First-principles data

Cs3Au2I [P4/mmm, no. 123] was studied in r²SCAN, where its formation energy equals -0.87 eV/atom.
Sc3Ni2Al [P4/mmm, no. 123] was studied in PET-OMat-S (machine-learned potential), where its bulk modulus equals 93 GPa.